Computed values

The band of the rock of CH3 bonded to Mo and Si (the 3rd highest in wavenumber of 3 such; one mode per cell) at the reacting site after the step SiMe3(NMe2) → SiMe3* + NMe2* on clean Mo(110) (1.1 nm² cell) was studied in r2SCAN+rVV10 (remark: not checked against measurements; the product may have lower forms), where its IR intensity per cell from the dynamic dipole normal to the surface equals 0.0 km/mol.

the reaction Ru(C2H5)Cp(CO)2* → Ru(C2H5)(CO)2* + (Cp)* on Ru(10-15) precovered with 4.1 C2H5 per nm² (1.69 nm² cell) was studied in harmonic transition-state theory on optB88-vdW//rev-vdW-DF2 (remark: the same calculation in rev-vdW-DF2 missed its lab check on clean surfaces' barriers; the barrier may be far too high, as the path may not begin at the reactant's lowest pose; the saddle has no imaginary mode on a rigid slab; DFT didn't follow the whole path; may be too fast, as any rise to the separated fragments isn't counted), where its log10(kf/s⁻¹) at 200 °C equals 3.7, its log10(kf/s⁻¹) at 300 °C equals 5.4 and its log10(kf/s⁻¹) at 400 °C equals 6.6.

N(O)–N(O) in monoclinic HfO2 (P21/c) (on the O site with 3 Hf neighbours at a mean 2.08 Å and the O site with 3 Hf neighbours at a mean 2.08 Å, net spin 1 μB at charge +3 and 2 μB at charge +2, in a metastable form at charge +2) was studied in HISS (remark: it has rearranged away from the named sites; the host also self-traps holes; such values missed their lab check), where its vertical emission energy for radiative hole capture at charge state +2 equals 1.21 eV and its Franck-Condon photoionization energy for hole release from charge +3 equals 4.39 eV.

Within DFT (r2SCAN), polar orthorhombic (Pca21) Hf0.5Zr0.5O2 with Tb on 18.8% of the cation sites and compensating vacancies on 4.69% of the O sites (stress-free, one quasi-random Hf13Zr13Tb6O61 cell) (remark: the polar phase is strongly distorted; a more distorted form of the stress-free polar phase is lower) is found to have a mean static dielectric constant at fixed strain of 25.4, a static dielectric constant for E ∥ a (long axis), clamped cell of 21.7, a static dielectric tensor component ε22 at constant strain of 24.8 and a static k value along the polar c axis at fixed strain of 29.8.

A Ga atom (with a share of the trapped electrons; neighbours O at 1.88, 1.92, 1.93 and 2.19 Å; nearest metal In at 2.85 Å; 1.76 Å from the defect) at an O vacancy holding one H (charge -1; as H on metal; the missing O was bonded to 1 In, 1 Ga and 1 Zn; nearest metals In at 1.7 Å, Ga at 1.8 Å, Ga at 2.7 Å, Ga at 3.1 Å and In at 3.7 Å) in amorphous In-Ga-Zn-O (In:Ga:Zn = 3:2:1) was studied in LAK on r2SCAN geometries (remark: such values missed their lab check; a learned potential made the glass; metals trap two of the electrons, and in HSE06 such forms are almost never as stable as charge +1; includes a lasting rearrangement of the glass), where its ⁷¹Ga quadrupole coupling C_Q (eQV_zz/h) equals 5.8 MHz and its asymmetry parameter of the nuclear quadrupole interaction equals 0.75.

A free-standing 0.82 nm diameter [10-10] nanowire of NbSi2 (P6222) (30 atoms per repeat, as Nb10Si20) was studied in PBEsol on rescaled r2SCAN geometries (remark: not checked against measurements), where its E − E_bulk per atom at 0 K equals 0.985 eV atom⁻¹ and its (E − E_bulk)/A at 0 K (A the nominal surface area) equals 2.23 J/m2.

A Zn atom (neighbours O at 2.02, 2.05, 2.07, 2.11 and 2.42 Å; H at 1.85 Å; nearest metal Ga at 2.82 Å; 1.85 Å from the defect) at interstitial H (charge -1; as H on metal; nearest metals Zn at 1.9 Å, Ga at 2.0 Å, In at 2.1 Å, In at 3.1 Å and In at 3.1 Å) in amorphous In-Ga-Zn-O (In:Ga:Zn = 10:1:1) was studied in HSE06 ΔSCF on r2SCAN geometries (remark: not checked against measurements; a learned potential made the glass; usually not the lowest form at this charge; without the cell's charged background, about 0.2 eV higher per unit of positive charge), where its Zn 2p core-level shift (CLS) from the mean Zn binding energy in the pristine film equals 0.36 eV.

Within PBEsol on HSE06 geometries, a vanadium substitutional on Ga in InGaZnO4 (P2/m) (Ga and Zn ordered in rows, charge 0, spin 1, about Cs symmetry, nucleus: Ga with 5 O at 1.87 to 2.17 Å, 3.32 Å from the atom with the most spin, mean of 2 alike) is found to have a ⁶⁹Ga quadrupole coupling constant of 8.13 MHz and a Voronoi spin population of the atom of 0.003 electrons.